First-principles data

crystal	space group	method	remark	result
rhombohedral ZrVO3	R3c	Boltzmann equation in r2SCAN+U	without scattering by spins	ratio of the best direction's lattice thermal conductivity to the worst's at 300 K by the Boltzmann equation in r2SCAN+U 1.33; lattice thermal conductivity in its worst direction at 300 K by the Boltzmann equation in r2SCAN+U 14.76 W/(m K); mean lattice thermal conductivity in r2SCAN+U at 300 K 16.4 W/(m K)
double perovskite CaMnTi2O6	P42mc	Boltzmann equation in r2SCAN+U	without scattering by spins	ratio of the best direction's lattice thermal conductivity to the worst's at 300 K by the Boltzmann equation in r2SCAN+U 1.19; lattice thermal conductivity in its worst direction at 300 K by the Boltzmann equation in r2SCAN+U 3.29 W/(m K); mean lattice thermal conductivity at 300 K by the Boltzmann equation in r2SCAN+U 3.71 W/(m K); mean lattice thermal conductivity in r2SCAN+U at 300 K in grains of 50 nm 2.8 W/(m K)
tetragonal ZnCo3Fe8O16	P-4m2	Boltzmann equation in r2SCAN+U	without scattering by spins	ratio of the best direction's lattice thermal conductivity to the worst's at 300 K by the Boltzmann equation in r2SCAN+U 1.06; lattice thermal conductivity in its worst direction at 300 K by the Boltzmann equation in r2SCAN+U 20.35 W/(m K); mean lattice thermal conductivity in r2SCAN+U at 300 K 20.8 W/(m K)
monoclinic Li2Ni2GaAlO6	C2	Boltzmann equation in r2SCAN+U	without scattering by spins	ratio of the best direction's lattice thermal conductivity to the worst's at 300 K by the Boltzmann equation in r2SCAN+U 1.26; lattice thermal conductivity in its worst direction at 300 K by the Boltzmann equation in r2SCAN+U 8.19 W/(m K); mean lattice thermal conductivity at 300 K by the Boltzmann equation in r2SCAN+U 9.29 W/(m K)
crednerite CuMnO2	-	Boltzmann equation in r2SCAN+U	without scattering by spins	ratio of the best direction's lattice thermal conductivity to the worst's at 300 K by the Boltzmann equation in r2SCAN+U 3.05; lattice thermal conductivity in r2SCAN+U at 300 K in the worst direction 10.23 W/(m K); mean lattice thermal conductivity at 300 K by the Boltzmann equation in r2SCAN+U 23.36 W/(m K)
trigonal ZnMnTeO6	P-31c	Boltzmann equation in r2SCAN+U	without scattering by spins	ratio of the best direction's lattice thermal conductivity to the worst's at 300 K by the Boltzmann equation in r2SCAN+U 2.04; lattice thermal conductivity in its worst direction at 300 K by the Boltzmann equation in r2SCAN+U 4.94 W/(m K); mean lattice thermal conductivity in r2SCAN+U at 300 K 8.35 W/(m K)
orthorhombic Ti2VO4	Fdd2	Boltzmann equation in r2SCAN+U	without scattering by spins	ratio of the best direction's lattice thermal conductivity to the worst's at 300 K by the Boltzmann equation in r2SCAN+U 1.53; lattice thermal conductivity in its worst direction at 300 K by the Boltzmann equation in r2SCAN+U 8.41 W/(m K); mean lattice thermal conductivity in r2SCAN+U at 300 K 10.31 W/(m K)